Calculated properties

With rSCAN, we obtain for a two-dimensional structure of TiS2 (titanium disulphide) (with the lattice vectors of HfS2) an ionisation energy of 6.70 eV.